{"compound": "wurtzite zinc monoxide", "space_group": "P6₃mc", "system": "copper-magnesium pair (Cu_Zn–Mg_Zn), charge +1, spin 1, about C1 symmetry, nucleus: Zn with 4 O at 1.95 to 2.04 Å, 3.29 Å from the atom with the most spin", "method": "DD-PBE0 on HSE06 geometries", "remark": "the isotropic part lacks core polarization", "⁶⁷Zn Fermi contact parameter a [MHz]": -3.76, "b(⁶⁷Zn) (hyperfine convention A∥ = a + 2b) [MHz]": -0.45}
{"compound": "antipolar orthorhombic HfO₂ (Pbca) with 6.25% of the cations replaced by La and 3.12% of the anions by H", "system": "stress-free, one quasi-random Hf30La2O62H2 cell", "method": "r2SCAN meta-GGA", "remark": "not checked against measurements", "energy above the polar orthorhombic phase (Pca2_1) [meV per formula unit]": -8.7}
{"compound": "hexagonal tantalum(III) nitride", "space_group": "P6̄2m", "system": "cadmium diffusion via vacancies, on Ta's site, paired with a vacancy of Ta", "method": "RPBE on r²SCAN geometries", "remark": "not checked against measurements; may not be converged with the cell's size", "impurity–vacancy binding energy (positive if attractive) [eV]": -0.03}
{"compound": "reaction Ni(CH2CHCH2)(Cp)* → Ni(CH2CHCH2)* + (Cp)* on Ni/Si-terminated NiSi(111) precovered with 1.9 (Cp) per nm²", "system": "1.54 nm² cell", "method": "optB88-vdW//rev-vdW-DF2", "remark": "the same calculation in rev-vdW-DF2 missed its lab check on clean surfaces' barriers; a lower path may have been missed", "activation energy from the adsorbed reactant [eV]": 0.73, "transition-state level on the energy profile, with the gas-phase reactant as zero [eV]": -1.44}
{"compound": "gas-phase reaction Rh(CH₂CHCH₂)₃ + HBr → Rh(CH₂CHCH₂)₂Br + CH₃CHCH₂", "method": "transition-state theory with Eckart tunneling on ωB97M-V//ωB97X-D3(BJ)", "remark": "this method missed its lab check on rates", "decadic logarithm of the fraction of reactive collisions in the infinite-pressure limit at 100 °C": -8.4, "decadic logarithm of the fraction of reactive collisions in the infinite-pressure limit at 200 °C": -7.6, "decadic logarithm of the fraction of reactive collisions in the infinite-pressure limit at 300 °C": -7.1, "decadic logarithm of the fraction of reactive collisions in the infinite-pressure limit at 400 °C": -6.7}
{"compound": "Gd-doped polar orthorhombic HfO₂ (Pca2₁) with Gd on 12.5% of cation sites and charge-compensating vacancies on 3.12% of O sites", "system": "(001) film at -2% biaxial strain, one quasi-random Hf28Gd4O62 cell, uniform polarization reversal with the polar and spacer layers swapping roles", "method": "GGA-PBEsol", "remark": "the same calculation in r2SCAN+rVV10 missed its lab check; includes an atom's hop to another site; real films switch at far lower fields", "intrinsic switching field from the maximum slope of the energy path, forward [MV/cm]": 9.8, "theoretical intrinsic coercivity from the steepest slope of the polarization-reversal path, backward [MV/cm]": 2.0}
{"compound": "gas-phase dissociative ionization e⁻ + Sn(OH)(iPr-amd) → Sn(iPr-amd)⁺ + OH + 2 e⁻", "system": "iPr-amd: N,N'-diisopropylacetamidinato", "method": "PBE0-D3(BJ)//ωB97X-D3(BJ)", "remark": "not checked against measurements", "0 K thermochemical threshold energy [eV]": 9.30}
{"compound": "β-trisilicon tetranitride", "space_group": "P6₃/m", "system": "aluminum-carbon pair (Al_Si–C_Si), net spin 1 μB at charge 0 and 0 μB at charge -1, in a metastable form at charge -1", "method": "HSE06 hybrid DFT", "transition level ε(−1/0) measured from the VBM [eV]": 1.68, "transition level ε(−1/0) measured down from the CBM [eV]": 4.09}